Calculated properties

* BaYCuNiO5 in P4mm, neutral O interstitial, 36-atom cell: DFT (r2SCAN) greatest distance moved by any host atom 0.179 Å
* MgPt2Ni in P4/mmm, neutral O interstitial, 32-atom cell: DFT (r2SCAN) greatest distance moved by any host atom 0.157 Å
* CrTi4CN4 in No. 166, neutral interstitial hydrogen atom (H_i), simulation box of 40 atoms: DFT (r2SCAN) greatest distance moved by any host atom 0.124 Å
* FeCaTeO6 in No. 149, neutral calcium interstitial (Ca_i), simulation box of 27 atoms: DFT (r2SCAN) greatest distance moved by any host atom 0.280 Å